PET-OMat-S (machine-learned potential) run on IrPtSi (space group F-43m) finished: shear modulus (Hill average) = 84.30 GPa, Young's modulus (Hill average) = 224.7 GPa, elastic constant C11 = 330.5 GPa, elastic constant C12 = 230.9 GPa, elastic constant C13 = 109.5 GPa, elastic constant C33 = 454.6 GPa
DFT (r2SCAN) run on Sn2PbBaO6 (space group P4/mmm), [001] axis strained by +1%, remaining dimensions unchanged finished: mean distance to the nearest neighbour = 2.228 Å, shortest distance from O to its first shell of neighbours = 2.052 Å, longest distance from O to its first shell of neighbours = 2.094 Å
DFT (r2SCAN) run on SnGe (space group P3m1), +2% biaxial strain in the (0001) plane finished: lattice constant a = 4.403 Å, lattice constant c = 14.22 Å, density = 5.324 g/cm³, mean distance to the nearest neighbour = 2.623 Å, shortest distance from Ge to its first shell of neighbours = 2.498 Å, longest distance from Ge to its first shell of neighbours = 2.684 Å
DFT (r2SCAN) run on Cu2MnSn (space group Cmcm), -0.75% biaxial strain in the (100) plane finished: density of states within about 0.2 eV of the Fermi level = 0.398 states/eV per atom, spin polarisation near the Fermi level = -32.59 %, largest spin moment on one atom = 3.889 μB, energy relative to the unstrained cell = 1.050 meV/atom, mean in-plane stress, positive in tension = -1.359 GPa; vs experimental value: unstrained Cu2MnSn (Heusler, Fm-3m): ordered moment = 4.1 μB (for Mn)